Simulation summary

Calculations on the gas-phase dissociation MgCl(NEtMe) → Mg(NEtMe) + Cl with B2GP-PLYP-D3(BJ)//ωB97X-D3(BJ) (remark: not checked against measurements) yield a bond dissociation energy at 0 K of 4.81 eV.
With r²SCAN-D4//ωB97X-D3(BJ), we obtain for the gas-phase dissociation YCp2(SH) → YCp(SH) + Cp (remark: not checked against measurements) a bond dissociation energy at 0 K of 4.48 eV.
With r²SCAN-D4//ωB97X-D3(BJ), we obtain for F atom loss from gaseous TaF$_4$(NiPr$_2$) to form TaF$_3$(NiPr$_2$) (remark: not checked against measurements) a bond dissociation energy at 0 K of 6.09 eV.
Calculations on the gas-phase dissociation SnCl2(NMe3) → SnCl2 + NMe3 with CCSD(T)//ωB97X-D3(BJ) (remark: not checked against measurements) yield a bond dissociation energy at 0 K of 1.23 eV.
With r²SCAN-D4//ωB97X-D3(BJ), we obtain for the gas-phase dissociation BH(tBu)2 → BH(tBu) + tBu (remark: not checked against measurements) a bond dissociation energy at 0 K of 3.55 eV.
With CCSD(T)//ωB97X-D3(BJ), we obtain for O atom loss from gaseous WOCl$_4$(AsH$_3$) to form WCl$_4$(AsH$_3$) (remark: not checked against measurements; some of this molecule's thresholds have a large triples correction) a bond dissociation energy at 0 K of 5.89 eV.
Calculations on the gas-phase dissociation Nb(O)Et3 → NbEt3 + O with r²SCAN-D4//ωB97X-D3(BJ) (remark: not checked against measurements) yield a bond dissociation energy at 0 K of 7.93 eV.
With CCSD(T)//ωB97X-D3(BJ), we obtain for the gas-phase dissociation TiCl3(NMe2) → TiCl3 + NMe2 (remark: not checked against measurements; some of this molecule's thresholds have a large triples correction) a bond dissociation energy at 0 K of 3.43 eV.
Calculations on cleavage of the WCl$_5$–pyridine dative bond in gas-phase WCl$_5$(py), giving WCl$_5$ + pyridine (py: pyridine) with r²SCAN-D4//ωB97X-D3(BJ) (remark: not checked against measurements) yield a bond dissociation energy at 0 K of 1.28 eV.
Calculations on the gas-phase dissociation HfCl3(hmds) → HfCl2(hmds) + Cl (hmds: bis(trimethylsilyl)amido) with ωB97M-V//ωB97X-D3(BJ) (remark: not checked against measurements) yield a bond dissociation energy at 0 K of 5.26 eV.
With PBE0-D3(BJ)//ωB97X-D3(BJ), we obtain for the gas-phase dissociation MgCp(vinyl) → Mg(vinyl) + Cp (remark: not checked against measurements) a bond dissociation energy at 0 K of 3.49 eV.
Calculations on the gas-phase dissociation NbHEt4 → NbEt4 + H with ωB97M-V//ωB97X-D3(BJ) (remark: not checked against measurements) yield a bond dissociation energy at 0 K of 2.27 eV.